When the gas-phase ion-pair dissociation e⁻ + RuHF → RuH⁺ + F⁻ + e⁻ is calculated with ωB97M-V//ωB97X-D3(BJ) (remark: not checked against measurements; a ground state's spin is unsure), the minimum energy thermochemically required for the reaction at 0 K is 9.26 eV.
When the gas-phase electron-impact dissociative ionization MoFCl3 + e⁻ → Cl⁺ + MoFCl2 + 2e⁻ is calculated with CCSD(T)//ωB97X-D3(BJ) (remark: not checked against measurements), the minimum energy thermochemically required for the reaction at 0 K is 16.20 eV.